Simulation summary

surface reaction MoF5(ads) + SiCl3(ads) → MoF4(ads) + SiCl3F(ads) on Si-terminated Mo3Si(110) by optB88-vdW//rev-vdW-DF2 (remark: this method puts whole depositions too far uphill; a bond is so stretched that an adsorbate may be little more than its pieces) -> energy change of the surface reaction, each species adsorbed on its own 0.10 eV
amorphous In-Ga-Zn oxide (In:Ga:Zn = 2:3:1), Ga atom (bonded to 4 O; 3.35 Å from the defect) at interstitial H (charge +1; as a hydroxyl; nearest metals Ga at 2.6 Å, Zn at 2.6 Å, Ga at 2.6 Å, Ga at 2.9 Å and Ga at 3.3 Å) by LAK on r2SCAN geometries (remark: such values missed their lab check; a learned potential made the glass) -> ⁷¹Ga C_Q -12.2 MHz
a-InGaZnO (In:Ga:Zn = 5:1:3), without defects by LAK on r2SCAN geometries (remark: such values missed their lab check; a learned potential made the glass) -> site-averaged absolute NQCC (C_Q) of O-17, mean across 4 quenched structures 2.78 MHz, mean absolute ¹⁷O quadrupolar coupling constant C_Q (minimum of 4 quenched samples) 2.62 MHz, ¹⁷O ⟨abs(C_Q)⟩ (max over 4 quenched cells) 2.91 MHz, scatter (1σ) of the mean size of the quadrupole coupling C_Q of ¹⁷O (over 4 quenched samples) 0.14 MHz, mean size of the quadrupole coupling C_Q of ⁶⁷Zn (mean over 4 quenched samples) 21.4 MHz, mean size of the quadrupole coupling C_Q of ⁶⁷Zn (lowest of 4 quenched samples) 19.9 MHz
the reaction BHF* → BF* + H* on Mo(110) by RPBE//rev-vdW-DF2 -> intrinsic activation energy of the surface step, from the adsorbed reactant 0.07 eV
Si(100)-(2×1), with one H on each dimer atom versus amorphous SiO2 with 4.1 OH per nm², initial uptake of SiCl4 with no inhibitor, precursor at 10 Pa by transition-state theory on rev-vdW-DF2//r2SCAN+rVV10 (no better than guessing on published processes) (remark: this method missed its lab check on sticking probabilities; first steps on ideal surfaces, not a film's selectivity; one patch of a glass that a learned potential made; the limits are for a further step that takes 1 s or no time; the reference surface relaxed to a lower form; the slab has a lower form; this approach missed its lab check on selectivity; uptake on H-terminated Si may be too high) -> lower-limit uptake-rate ratio of hydrogen-passivated silicon to SiO2 at 400 °C (log10 scale) -6.2, lower-limit uptake-rate ratio of hydrogen-passivated silicon to SiO2 at 500 °C (log10 scale) -5.3, lower-limit uptake-rate ratio of hydrogen-passivated silicon to SiO2 at 600 °C (log10 scale) -4.6, log₁₀ of the H-terminated Si to SiO2 uptake-rate ratio at 400 °C (upper limit) -4.2, log₁₀ of the H-terminated Si to SiO2 uptake-rate ratio at 500 °C (upper limit) -3.6, log₁₀ of the H-terminated Si to SiO2 uptake-rate ratio at 600 °C (upper limit) -3.0
wurtzite AlN with 50% Ga on the cation sublattice, cell relaxed to zero stress, single Al24Ga24N48 SQS, all units switched together via the layered hexagonal phase by r2SCAN+rVV10 -> VTS per cation 20.76 Å³, c/a (TS) 1.340, calculated electronic band gap (at the transition state) 2.80 eV
interstitial molecular O2 in amorphous In-Ga-Zn-O with In:Ga:Zn of 2:1:1, at a site beside a void where it rests at charge 0 as a triplet O2 molecule, with O bonded to no metal, and O bonded to Zn at 2.38 Å, In at 2.63 Å by HSE06 (remark: a learned potential made the glass; not checked against measurements, and a related check on crystals missed; one site in one model) -> (0/2-) transition level below the conduction band 0.70 eV, (0/-) acceptor level below the conduction band 0.58 eV, (-/2-) double acceptor level below the conduction band 0.82 eV
gas-phase reaction HN(CH3)2 + Si(OCH3)(OSiH3)3 → Si(OH)(OSiH3)3 + N(CH3)3, second reactant: a molecular model of a methoxy group; surface modeled: silica by transition-state theory with Eckart tunneling on ωB97M-V//ωB97X-D3(BJ) (remark: not checked against measurements) -> log₁₀ reaction probability per collision (100 °C, high-pressure limit) -41.6, log₁₀ reaction probability per collision (200 °C, high-pressure limit) -34.1, log₁₀ reaction probability per collision (300 °C, high-pressure limit) -29.1, log₁₀ reaction probability per collision (400 °C, high-pressure limit) -25.6